DFT results

1. V7Pt (space group I4/mmm, no. 139): GGA-PBEsol density of electronic states g(E) within roughly 0.2 eV on either side of the Fermi level 0.718 states/eV per atom, arithmetic mean of the Voigt and Reuss shear moduli 85.49 GPa, Young's modulus E in the Hill approximation 227.2 GPa, stiffness matrix element C11 322.8 GPa, stiffness matrix element C12 189.7 GPa, stiffness matrix element C13 150.0 GPa
2. CsCl-type KH (space group Pm-3m, no. 221), (001) biaxial strain, ε = -1.2%: LDA calculated direct band gap 3.068 eV